First-principles data

At the r2SCAN level, NiPd6Sb(102) surface (space group P4/nmm, No. 129) shows a work function φ of 4.58 eV. At the r2SCAN level, SmBiMn2Si2O10 (space group C2) (remark: 4f moments left out) shows a net magnetization of 0.00 μB/atom. According to r2SCAN, Bi2O3 (bismuth oxide) (space group P3121, No. 152) has an ε∞ (r2SCAN) of 4.91. According to r2SCAN, Cu8Si25 (space group P-3m1, No. 164) (no spin) has a density of 3.41 g/cm3, an atomization energy per atom of 4.45 eV per atom and an electronic density of states at the Fermi level N(EF) of 0.132 per eV per atom. According to r2SCAN+U, MnScThO5 (space group P21/c) has a largest atomic magnetic moment of 3.23 μB, a μ0M of 0.00 T and an E(lowest non-FM order) − E(FM) of -7.4 meV per magnetic atom. At the r2SCAN level, Co2ZnSi (space group P-6m2, No. 187) shows a bulk elastic modulus of 170 GPa. According to r2SCAN+U, Fe2VO5 (space group Cc, No. 9) has a density of 4.87 g/cm3 and a ΔE vs. competing phases of 22 meV per atom. According to r2SCAN+U, V3O5 (trivanadium pentoxide) (space group C2/c, No. 15) has a theoretical minimum vertical gap between the valence and conduction bands of 0.23 eV. In the lab, V3O5 (P2/c) shows an optical gap of 0.62 eV (298 K). According to the learned potential PET-MAD, at its own relaxed structure and not DFT's, La4CuP4O (space group C2/m, No. 12) has a MLIP-relaxed volume of 23.46 Å³ per atom, a MLFF-predicted E_form after MLFF relaxation of -1.775 eV per atom and a MLIP energy above competing phases (MLIP-relaxed structures) of 117 meV per atom. According to r2SCAN, CsGeI3 (cesium germanium iodide) (space group P212121, No. 19) has a bulk elastic modulus of 9 GPa. According to r2SCAN+U, Mg5Mo2O8 (space group I4/mmm) has an average volume per atom of 10.4 Å³ per atom. According to r2SCAN+rVV10, BiMnO3 (space group P63cm) has a shear modulus of 54 GPa and a Young modulus of 144 GPa. According to r2SCAN, LiMg2Fe3Te6 (space group P-31m, No. 162) has a density of 5.71 g/cm3, a ΔE vs. competing phases of 159 meV per atom, an atomization energy per atom of 3.13 eV per atom and an electronic density of states at the Fermi level N(EF) of 0.50 per eV per atom. At the r2SCAN level, W3B(11-20) surface (space group R-3c, No. 167) shows a work function φ of 4.34 eV. According to HSE06, BaMn2N2 (space group P21/m) has a theoretical minimum vertical gap between the valence and conduction bands of 1.44 eV. At the r2SCAN level, CaAgSe2 (space group R3m, No. 160) shows a net magnetization of 0.00 μB/atom.